According to r2SCAN on HSE06 geometries, Al on Si's site next to interstitial Li in α-quartz SiO2 (P3221) (charge -1, spin 1/2, about C1 symmetry, nucleus: O with 2 Si at 1.60 to 1.63 Å, 3.63 Å from the atom with the most spin) (remark: this charge is never the stable one; in a test radical the isotropic part was over 25% off the all-electron value) has an isotropic ¹⁷O hyperfine coupling a of -31.5 MHz and an axial ¹⁷O hyperfine coupling b (A∥ = a + 2b) of -4.31 MHz.
At the HSE06 level, a substitutional Zr impurity at the Hf site next to a substitutional Ti impurity at the Hf site (Zr_Hf–Ti_Hf) in o-hafnium(IV) oxide (No. 29) (charge +1, spin 1/2, about C1 symmetry, nucleus: O with 1 Ti at 1.88 Å, 1 Hf at 2.22 Å and 1 Zr at 2.51 Å, 2.3 Å from the atom with the most spin) (remark: a lower, rearranged state exists; the electron may be partly the host's own) shows an isotropic ¹⁷O hyperfine coupling a of -42.5 MHz, an axial ¹⁷O hyperfine coupling b (A∥ = a + 2b) of -53.9 MHz, a quadrupole coupling eQVzz/h of ¹⁷O of -5.12 MHz, a field-gradient asymmetry η of 0.63, a net spin on the atom (in its Voronoi cell) of 0.337 electrons and a net s spin on the atom (in its PAW sphere) of 0.008 electrons.
At the DD-PBE0 on HSE06 geometries level, Ga on Zr's site next to N on O's site in monoclinic ZrO2 (P21/c) (charge +1, spin 1/2, on the O site with 3 Zr at a mean 2.09 Å, about C1 symmetry, nucleus: O with 3 Zr at 2.11 to 2.22 Å, 2.73 Å from the atom with the most spin) (remark: this charge is never the stable one) shows an isotropic ¹⁷O hyperfine coupling a of -5.34 MHz, an axial ¹⁷O hyperfine coupling b (A∥ = a + 2b) of -3.85 MHz, a quadrupole coupling eQVzz/h of ¹⁷O of -0.43 MHz and a net spin on the atom (in its Voronoi cell) of 0.021 electrons.
At the PBEsol on HSE06 geometries level, a substitutional N impurity at the O site next to a substitutional Al impurity at the Hf site (N_O–Al_Hf) in hafnium zirconate (HfZrO4) (No. 7) (polar orthorhombic phase, Hf and Zr in alternate (001) planes, charge +1, spin 1/2, on the O site with 2 Hf and 1 Zr at a mean 2.11 Å, about C1 symmetry, nucleus: O with 1 N at 1.40 Å, 1 Hf at 2.15 Å and 1 Zr at 2.29 Å, 1.4 Å from the atom with the most spin) shows an isotropic ¹⁷O hyperfine coupling a of -2.39 MHz, an axial ¹⁷O hyperfine coupling b (A∥ = a + 2b) of -20.3 MHz, a quadrupole coupling eQVzz/h of ¹⁷O of -10.8 MHz and a net spin on the atom (in its Voronoi cell) of 0.116 electrons.